First-principles data

We ran r²SCAN with a full core hole on an O atom (neighbours Ga at 1.87 Å (which has 4 O), Zn at 2.19 Å (4 O), In at 2.31 Å (5 O), In at 2.35 Å (5 O); 2.79 Å from the defect) at an O vacancy (charge +2; the missing O was bonded to 3 In and 1 Zn; nearest metals In at 2.4 Å, In at 2.4 Å, In at 2.4 Å, Zn at 2.9 Å and In at 3.2 Å) in In-Ga-Zn oxide (amorphous, 3:1:2 metal atomic ratio) (remark: such values missed their lab check; a learned potential made the glass) and found that its shift of the onset of the O K-edge absorption (relative to the same atom without the defect) is -0.27 eV and its shift of the centroid of the O K-edge absorption (relative to the same atom without the defect) is -0.28 eV.

We ran r²SCAN with half a core hole on an O atom (neighbours Ga at 1.78 Å (which has 4 O), Ga at 1.79 Å (5 O); 2.93 Å from the defect) at an O vacancy (charge 0; the missing O was bonded to 3 Ga; nearest metals Ga at 1.4 Å, Ga at 1.5 Å, Ga at 2.1 Å, Ga at 3.2 Å and Ga at 3.3 Å) in amorphous Ga-Zn oxide (Ga:Zn = 5:1) (remark: such values missed their lab check; a learned potential made the glass) and found that its shift of the onset of the O K-edge absorption (relative to the same atom without the defect) is -1.32 eV and its shift of the centroid of the O K-edge absorption (relative to the same atom without the defect) is -0.35 eV.

We ran r²SCAN with half a core hole on an O atom (neighbours Zn at 1.89 Å (which has 4 O), Zn at 1.95 Å (4 O), Zn at 1.98 Å (4 O), Zn at 2.05 Å (4 O); 3.9 Å from the defect) at an O vacancy (charge +2; the missing O was bonded to 2 In and 2 Zn; nearest metals In at 2.2 Å, Zn at 2.2 Å, In at 2.4 Å, Zn at 2.5 Å and Zn at 3.2 Å) in amorphous InZnO_x (In/Zn = 1/5) (remark: such values missed their lab check; a learned potential made the glass; the structure isn't a minimum in HSE06) and found that its shift of the onset of the O K-edge absorption (relative to the same atom without the defect) is 0.30 eV and its shift of the centroid of the O K-edge absorption (relative to the same atom without the defect) is 0.02 eV.

When an O atom (neighbours Ga at 1.86 Å (which has 4 O), Zn at 2.05 Å (5 O), Ga at 2.06 Å (3 O), In at 2.36 Å (5 O); 2.63 Å from the defect) at an O vacancy (charge 0; the missing O was bonded to 2 In, 1 Ga and 1 Zn; nearest metals Ga at 1.5 Å, Zn at 2.2 Å, In at 2.3 Å, In at 2.8 Å and Ga at 3.3 Å) in melt-quenched amorphous InGaZnO4 (quench rate 270 K/ps) is calculated with r²SCAN with half a core hole (remark: such values missed their lab check; a learned potential made the glass), the shift of the onset of the O K-edge absorption (relative to the same atom without the defect) is -0.24 eV and the shift of the centroid of the O K-edge absorption (relative to the same atom without the defect) is -0.39 eV.